[DFT-LDA] Y6BiSe5 (yttrium bismuth selenide) (C2/m): calculated Eg = 0.00 eV
[HSE06 hybrid DFT] intermetallic La2AuCu (110) (Pmn2_1), 7.9 Å thick layer: calculated Eg = 0.00 eV